Calculated properties

beta-Si3N4, carbon-hydrogen pair (C_Si–H_i), charge 0, spin 1/2, about Cs symmetry, nucleus: Si with 4 N at 1.73 Å, 4.87 Å from the atom with the most spin, mean of 2 alike / DFT-HSE06 (remark: this charge is never the stable one) / integrated spin magnetization in the atom's Voronoi volume 0.001 electrons
diamond cubic Si (Fd-3m), In on Si's site next to In on Si's site, charge -1, spin 1/2, about D3d symmetry, nucleus: Si with 4 Si at 2.34 to 2.37 Å, 3.71 Å from the atom with the most spin, mean of 6 alike / DFT-HSE06 / integrated spin magnetization in the atom's Voronoi volume 0.026 electrons / site-projected net spin of s character (PAW sphere) 0.002 electrons / integrated p spin density inside the atomic PAW sphere 0.008 electrons / Nd↑ − Nd↓ in the atom's PAW sphere 0.002 electrons
4H-SiC, fluorine-nitrogen pair (F_C–N_i), 4H polytype, charge +1, spin 1/2, on the hexagonal site of C, about Cs symmetry, nucleus: C with 4 Si at 1.85 to 1.89 Å, 2.64 Å from the atom with the most spin, mean of 2 alike / r2SCAN on HSE06 geometries (remark: a lower, rearranged state exists) / integrated spin magnetization in the atom's Voronoi volume 0.018 electrons
m-HfO2, fluorine-hydrogen pair (F_O–H_i), charge -1, spin 1/2, on the O site with 3 Hf at a mean 2.08 Å, about C1 symmetry, nucleus: Hf with 7 O at 2.05 to 2.22 Å, 4.08 Å from the atom with the most spin / DFT-HSE06 (remark: this charge is never the stable one) / integrated spin magnetization in the atom's Voronoi volume 0.022 electrons / site-projected net spin of s character (PAW sphere) 0.001 electrons / Nd↑ − Nd↓ in the atom's PAW sphere 0.021 electrons
α-quartz SiO2, scandium replacing silicon (Sc_Si), charge +1, spin 1, about C1 symmetry, nucleus: Si with 4 O at 1.59 to 1.67 Å, 3.96 Å from the atom with the most spin / DD-PBE0 on HSE06 geometries (remark: a lower, rearranged state exists) / integrated spin magnetization in the atom's Voronoi volume -0.009 electrons
InGaZnO4 (P2/m), aluminum-fluorine pair (Al_Ga–F_i), Ga and Zn ordered in rows, charge 0, spin 1/2, about C1 symmetry, nucleus: F with 1 Al at 1.78 Å and 2 Zn at 1.97 to 2.13 Å, part of the defect, 2.18 Å from the atom with the most spin / DFT-HSE06 / integrated spin magnetization in the atom's Voronoi volume 0.041 electrons / site-projected net spin of s character (PAW sphere) 0.001 electrons / integrated p spin density inside the atomic PAW sphere 0.040 electrons
rutile SnO2 (P42/mnm), Mg on Sn's site, charge 0, spin 1, about C2v symmetry, nucleus: Sn with 6 O at 2.01 to 2.15 Å, 2.15 Å from the atom with the most spin, mean of 2 alike / DD-PBE0 on HSE06 geometries / integrated spin magnetization in the atom's Voronoi volume -0.006 electrons